DFT results

| Crystal | Symmetry | Case | Theory | Remark | a$_{iso}$(²⁷Al) [MHz] | ²⁷Al anisotropic hyperfine constant b (A∥ = a + 2b) [MHz] |
|---|---|---|---|---|---|---|
| alpha-Al2O3 | R-3c | Ca on Al's site, charge +2, spin 3/2, about C3 symmetry, nucleus: Al with 6 O at 1.80 to 2.04 Å, 2.0 Å from the atom with the most spin, mean of 3 alike | HSE06 hybrid DFT | the ground state is unsure; the isotropic part lacks core polarization | -5.16 | -0.22 |
| wurtzite AlN | No. 186 | substitutional beryllium on the aluminum site adjacent to substitutional hafnium on the aluminum site, charge -1, spin 1/2, about C1 symmetry, nucleus: Al with 4 N at 1.87 to 1.92 Å, 2.97 Å from the atom with the most spin | DD-PBE0 on HSE06 geometries | the isotropic part lacks core polarization | 4.07 | 6.04 |